Computed values

compound & symmetry & case & experiment & theory & remark & result \\
\hline
RuSrTeO6 & P312, trigonal & uniaxial strain ∥ [0001]: -2.4% & - & HSEsol & - & largest local spin magnetic moment μ_spin 1.561 μ_B \\
WNbTe4 & P2/m, monoclinic & - & - & DFT-LDA & - & mean density of states in a window of roughly ±0.2 eV centred on E_F 0.596 states/eV per atom \\
Ir2TaTi3 & Cmmm, orthorhombic & - & - & PET-OMAD-S (machine-learned potential) & - & volume 15.1 Å3/atom \\
AlNiFeTi & F-43m, cubic & +4.5% (001) biaxial strain, out-of-plane dimension fixed & - & r²SCAN & doubtful & theoretical band gap E_g 0.00 eV \\
CdHg2Te3 & Imm2, orthorhombic & - & - & r²SCAN & - & density 7.005 g/cm³; mean NN distance 2.841 Å; unit cell dimension a 4.650 Å; unit cell dimension b 13.93 Å; c 6.559 Å; average distance from the Cd site to its 4 nearest neighbors 2.839 Å \\
In2S & P-3m1, trigonal & - & - & GGA-PBEsol & - & K_0 37 GPa \\
ZnRuZrHf & I4/mmm, tetragonal & - & - & HISS & - & G_Hill 94.03 GPa; modulus of elasticity (Hill average) 235.9 GPa; elastic modulus C11 305.1 GPa; elastic modulus C12 93.72 GPa; elastic modulus C13 107.0 GPa; elastic modulus C33 225.5 GPa \\
CrSbF6 & R-3, rhombohedral & applied [1-100]–[0001] shear of +4.5% & - & r²SCAN+rVV10 & - & largest local spin magnetic moment μ_spin 2.563 μ_B \\
VMoS4 & P-6m2, hexagonal & - & - & GGA-PBEsol & - & magnetic moment per atom 0.13 Bohr magnetons per atom \\
W3Nb & P4/mmm, tetragonal & - & - & mBEEF & - & formation energy per atom -0.07 eV per atom \\
MgBeSe2 & P-4m2, tetragonal & - & - & WC & - & m_e* 0.27 m_e \\
SnHf2As3 & P-4m2, tetragonal & fixed Hf2GeAs3 cell & - & GGA-PBEsol & - & electrical resistivity at 300 K 23.1 micro-ohm cm \\
BaAg2S2 & I4/mmm & - & - & GGA-PBEsol & doubtful & static k value 33.3 \\
PNO & Cc & -1.5% biaxial strain in the (001) plane & - & r²SCAN+D3(BJ) & - & theoretical minimum direct band gap 6.393 eV \\
rock-salt PbSe & Fm-3m, cubic & +1% biaxial strain parallel to (110) & unstrained PbSe (rocksalt, Fm-3m): smallest direct gap = 0.29 eV (300 K, direct) & TASK & - & theoretical minimum direct band gap 1.389 eV \\
Ca2MgNAs & P4/mmm & - & - & DFT-LDA & - & G_Hill 63.85 GPa; modulus of elasticity (Hill average) 150.9 GPa; elastic modulus C11 173.0 GPa; elastic modulus C12 19.08 GPa; elastic modulus C13 37.56 GPa; elastic modulus C33 177.3 GPa \\